Formula	Symmetry	Theory	ε′(633 nm)	Imaginary part of the relative permittivity at 633 nm
Zr3Rh2Cu	Cmmm	DFT (r2SCAN)	-8.6	13